Formula; Symmetry; System; Functional; Average outward displacement of the defect's nearest neighbors [Å]; Maximum change in position of a host atom [Å]
tetragonal HfTiInAl; P4mm, No. 99; neutral Ti-on-Hf antisite defect, 32-atom supercell; r2SCAN; -0.030; 0.043
tetragonal ScHf3Ir12; P4/mmm, No. 123; neutral vacant Ir site (site 3 of 5), 32-atom supercell; r2SCAN; -0.026; 0.059
tetragonal Sc2CuAl; P4/mmm, No. 123; neutral vacant Cu site, 32-atom supercell; r2SCAN; -0.030; 0.053
tetragonal CsRbMg2Bi2; P4mm, No. 99; neutral vacant Bi site (site 2 of 2), 48-atom supercell; r2SCAN; -0.044; 0.182
hexagonal ScZrSnC; P-6m2, No. 187; neutral Sc-on-Zr antisite defect, 32-atom supercell; r2SCAN; 0.017; 0.024
CaCrF6; R-3; neutral F vacancy, 32-atom cell; r2SCAN; 0.029; 0.481
tetragonal Cs2PtHgBr6; I4/mmm, No. 139; neutral vacant Br site (next to 1 Hg), 30-atom supercell; r2SCAN; -0.011; 0.275
triclinic LiNb3O8 (lithium triniobate); P1, No. 1; neutral vacant O site (site 4 of 8), 36-atom supercell; r2SCAN; 0.286; 0.861
Sb3O4Cl; P2/c; neutral Cl vacancy, 32-atom cell; HSE06; -0.045; 0.186
rhombohedral YMn2Si; R3m, No. 160; neutral vacant Mn site (site 2 of 2), 32-atom supercell; PBEsol; -0.080; 0.144
hexagonal Hf4C3Sb; P63/mmc, No. 194; neutral vacant C site (site 1 of 2), 48-atom supercell; r2SCAN; 0.115; 0.115
tetragonal Rh5NiAl4; P4/mmm, No. 123; neutral vacant Rh site (site 1 of 3), 40-atom supercell; r2SCAN; -0.051; 0.051
orthorhombic Pb3SnSe3Te; Amm2, No. 38; neutral Pb-on-Sn antisite defect, 32-atom supercell; r2SCAN; 0.044; 0.049
monoclinic RbAg3Se2; C2/m, No. 12; neutral Ag-on-Rb antisite defect, 36-atom supercell; r2SCAN; 0.006; 0.480
monoclinic La3Co2Sn7; P2/m, No. 10; neutral vacant Sn site (site 1 of 4), 24-atom supercell; r2SCAN; -0.015; 0.035
tetragonal CsAgBr2Cl; I4/mmm, No. 139; neutral Br-on-Ag antisite defect (4-fold site), 30-atom supercell; r2SCAN; 0.049; 0.184
LiCaCl3; R3c; neutral Li-on-Ca antisite, 40-atom cell; r2SCAN; -0.091; 0.258
rhombohedral SnGe6Si; R3m, No. 160; neutral vacant Si site, 32-atom supercell; r2SCAN; -0.219; 0.220
cubic CaLu2O4; Fd-3m, No. 227; neutral vacant O site, 28-atom supercell; r2SCAN; 0.042; 0.052
LiZrRhSn; F-43m; neutral Sn vacancy, 32-atom cell; r2SCAN; -0.045; 0.143
InGaAlP3; Cc; neutral Al vacancy, 36-atom cell; r2SCAN; -0.269; 0.961
tetragonal Mg2Au4AgZn; P4/mmm, No. 123; neutral Ag-on-Au antisite defect, 32-atom supercell; r2SCAN; 0.004; 0.060
cubic UV2; Fd-3m, No. 227; neutral vacant U site, 24-atom supercell; r2SCAN; -0.007; 0.045
triclinic In7GaP3As5; P1, No. 1; neutral vacant As site (site 3 of 5), 32-atom supercell; r2SCAN; -0.224; 0.710